Computed values

compound; case; theory; remark; min. d(N–Ru), adsorbate N to surface Ru [Å]
Sn(NMe2)4 adsorbed on Ru(0001), with a quarter layer of O in hcp hollows (2×2); adsorbed without dissociation, 0.99/nm²; vdW-DF2; "at best metastable, as a reacted form is lower in r2SCAN+rVV10; a bond of the surface opens"; 2.23